compound; symmetry; theory; remark; result
SnMn2V; P4/mmm, No. 123; TM; doubtful; calculated E_gap 0.0 eV
ZnAu5Sr; I-4m2, No. 119; BLYP; -; mean atomic volume 22 Å3/atom